1. the reaction Al(C2H5)Cl* → Al(C2H5)* + Cl* on Al-terminated γ-TiAl(110): harmonic transition-state theory on RPBE//rev-vdW-DF2 log10 of the forward rate constant in s⁻¹ (200 °C) 10.7, log10 of the forward rate constant in s⁻¹ (300 °C) 11.1, log10 of the forward rate constant in s⁻¹ (400 °C) 11.3, log10 of the backward rate constant in s⁻¹ (300 °C, per site at unit coverages) 11.8
2. CHCHC* → CHC* + CH* on Rh(111) precovered with 7.9 O atoms/nm², 1.01 nm² cell: harmonic transition-state theory on r2SCAN+rVV10//rev-vdW-DF2 (remark: the same calculation in rev-vdW-DF2 missed its lab check on clean surfaces' barriers; the layer rearranges into a higher form than its reference, and a lower one may exist; the search may have missed a lower arrangement of the layer; the slab's lower magnetic state isn't used) log10 of the forward rate constant in s⁻¹ (200 °C) -2.1, log10 of the forward rate constant in s⁻¹ (300 °C) 0.6, log10 of the forward rate constant in s⁻¹ (400 °C) 2.5, log10 of the backward rate constant in s⁻¹ (300 °C, per site at unit coverages) 2.7
3. elementary step CCC* + * → C2* + C* on Mo(321): harmonic transition-state theory on r2SCAN+rVV10//rev-vdW-DF2 (remark: the same calculation in rev-vdW-DF2 missed its lab check on barriers) log10 of the forward rate constant in s⁻¹ (200 °C) 8.5, log10 of the forward rate constant in s⁻¹ (300 °C) 9.3, log10 of the forward rate constant in s⁻¹ (400 °C) 9.9, log10 of the backward rate constant in s⁻¹ (300 °C, per site at unit coverages) 4.0
4. loss of one N atom from adsorbed CH3N to the Al/Ni-terminated NiAl(110) surface, leaving CH3* and N*: harmonic transition-state theory on r2SCAN+rVV10//rev-vdW-DF2 (remark: the same calculation in rev-vdW-DF2 missed its lab check on barriers) log10 of the forward rate constant in s⁻¹ (200 °C) -6.6, log10 of the forward rate constant in s⁻¹ (300 °C) -3.1, log10 of the forward rate constant in s⁻¹ (400 °C) -0.6, log10 of the backward rate constant in s⁻¹ (300 °C, per site at unit coverages) -0.1
5. N,N'-dimethylacetamidinate (Me-amd) dissociation Al(Me-amd)(C2H5)2* → Al(C2H5)2* + Me-amd* on Al/Ir-terminated IrAl(110), Me-amd: N,N'-dimethylacetamidinate: harmonic transition-state theory on rev-vdW-DF2 (remark: this method missed its lab check on barriers) log10 of the forward rate constant in s⁻¹ (200 °C) 11.7, log10 of the forward rate constant in s⁻¹ (300 °C) 12.0, log10 of the forward rate constant in s⁻¹ (400 °C) 12.3, log10 of the backward rate constant in s⁻¹ (300 °C, per site at unit coverages) 10.3, log10 of the reaction probability per collision from the gas (300 °C) 0.0
6. splitting of chemisorbed SiF2I2 into adsorbed SiF2I and an iodine adatom on Si-terminated Mo3Si(110): harmonic transition-state theory on rev-vdW-DF2 (remark: this method missed its lab check on barriers; the barrier may be too low, as DFT didn't follow the whole path) log10 of the forward rate constant in s⁻¹ (200 °C) 12.2, log10 of the forward rate constant in s⁻¹ (300 °C) 12.2, log10 of the forward rate constant in s⁻¹ (400 °C) 12.2, log10 of the backward rate constant in s⁻¹ (300 °C, per site at unit coverages) 6.2, log10 of the reaction probability per collision from the gas (300 °C) 0.0
7. cleavage of adsorbed CH3CH2CH2 into adsorbed CH3CH2CH and one H adatom on the Si-terminated (021) face of TiSi2 in the C49 structure (lattice constants ordered a < c < b): harmonic transition-state theory on optB88-vdW//rev-vdW-DF2 (remark: the same calculation in rev-vdW-DF2 missed its lab check on barriers) log10 of the forward rate constant in s⁻¹ (200 °C) 4.1, log10 of the forward rate constant in s⁻¹ (300 °C) 5.6, log10 of the forward rate constant in s⁻¹ (400 °C) 6.7, log10 of the backward rate constant in s⁻¹ (300 °C, per site at unit coverages) 8.6
8. Ta(NH3)F* decomposition to TaF* and NH3* over the N-terminated (10-11) facet of epsilon-TaN: harmonic transition-state theory on optB88-vdW//rev-vdW-DF2 (remark: the same calculation in rev-vdW-DF2 missed its lab check on barriers; the barrier may be too low, as DFT didn't follow the whole path; the saddle is mainly another motion than the bond's breaking) log10 of the forward rate constant in s⁻¹ (200 °C) 9.0, log10 of the forward rate constant in s⁻¹ (300 °C) 9.7, log10 of the forward rate constant in s⁻¹ (400 °C) 10.1, log10 of the backward rate constant in s⁻¹ (300 °C, per site at unit coverages) 6.0
9. reaction Al(EtCp)(CH3)2* → Al(EtCp)(CH3)* + CH3* on Al-terminated RuAl(100): harmonic transition-state theory on RPBE//rev-vdW-DF2 log10 of the forward rate constant in s⁻¹ (200 °C) 4.6, log10 of the forward rate constant in s⁻¹ (300 °C) 6.1, log10 of the forward rate constant in s⁻¹ (400 °C) 7.3, log10 of the backward rate constant in s⁻¹ (300 °C, per site at unit coverages) 7.0, log10 of the reaction probability per collision from the gas (300 °C) -11.8
10. the reaction cyclo[CCCH2CHCCHCH2CH]* → cyclo[CCCH2CHCCCH2CH]* + H* on Ir(111): harmonic transition-state theory on r2SCAN+rVV10//rev-vdW-DF2 (remark: the same calculation in rev-vdW-DF2 missed its lab check on barriers) log10 of the forward rate constant in s⁻¹ (200 °C) 8.6, log10 of the forward rate constant in s⁻¹ (300 °C) 9.4, log10 of the forward rate constant in s⁻¹ (400 °C) 10.0, log10 of the backward rate constant in s⁻¹ (300 °C, per site at unit coverages) 6.3
11. reaction Co(iPr-amd)2* → Co(CH3CH(CH3)NC(CH2)NCH(CH3)CH3)(iPr-amd)* + H* on Si-terminated CoSi2(111), iPr-amd: N,N'-diisopropylacetamidinate: harmonic transition-state theory on r2SCAN+rVV10//rev-vdW-DF2 (remark: the same calculation in rev-vdW-DF2 missed its lab check on barriers; may be bound too weakly, as this method favours another spin) log10 of the forward rate constant in s⁻¹ (200 °C) 4.9, log10 of the forward rate constant in s⁻¹ (300 °C) 6.2, log10 of the forward rate constant in s⁻¹ (400 °C) 7.2, log10 of the backward rate constant in s⁻¹ (300 °C, per site at unit coverages) -2.7, log10 of the reaction probability per collision from the gas (300 °C) 0.0
12. the reaction Al(CH3CH(CH2)CH3)2(dmap)* → Al(CH3CH(CH2)CH3)2* + dmap* on Al-terminated θ-CuAl2(001), dmap: 1-dimethylamino-2-propoxide: harmonic transition-state theory on r2SCAN+rVV10//rev-vdW-DF2 (remark: the same calculation in rev-vdW-DF2 missed its lab check on barriers; the barrier may be too low, as DFT didn't follow the whole path; DFT didn't follow the whole path) log10 of the forward rate constant in s⁻¹ (200 °C) 3.9, log10 of the forward rate constant in s⁻¹ (300 °C) 5.6, log10 of the forward rate constant in s⁻¹ (400 °C) 6.7, log10 of the backward rate constant in s⁻¹ (300 °C, per site at unit coverages) 3.3, log10 of the reaction probability per collision from the gas (300 °C) 0.0